Computed values

orthorhombic Pt<sub>2</sub>PdSe<sub>3</sub> (space group Cmc2<sub>1</sub>) by PBE → crystal density 10.51 g/cm³, mean distance to the closest neighbouring atom 2.570 angstrom, a-axis lattice constant 3.816 angstrom, lattice constant b 21.39 angstrom, lattice parameter c 5.678 angstrom, ⟨d⟩ from the Se site to its 6 NNs 2.707 angstrom
WSSe, sheet by r2SCAN (remark: doubtful) → ionization potential (IP) 6.01 eV
CoCuAl5 (space group Cm), +2.4% uniaxial strain along [010] by LAK → near-Fermi-level density of states (DOS, window half-width ≈ 0.2 eV) 0.326 states/eV per atom
trigonal Mn<sub>5</sub>Mg<sub>7</sub>O<sub>12</sub> (space group P3m1) by PBE+U → heat of formation -2.59 eV atom⁻¹